Simulation summary

| crystal | space group | case | functional | result |
|---|---|---|---|---|
| LiNbO3-type ZnSnO3 | R3c | - | GGA-PBEsol | electron effective mass 0.19 m_0 |
| hexagonal Pt2Ge | P6_3/mmc | pressurized to 10 GPa | GGA-PBEsol | V/N 14.5 Å³ per atom |